We ran r²SCAN on Ni$_{3}$Te$_{2}$ in P2$_{1}$/m and found that its CIELAB lightness is 73, its CIE a* is 6, its color parameter b* is 9 and its C*$_{ab}$ is 11.

We ran r²SCAN on Ca$_{2}$ScPt$_{2}$ in C2/c and found that its stiffness matrix element C$_{46}$ is 1.3 GPa.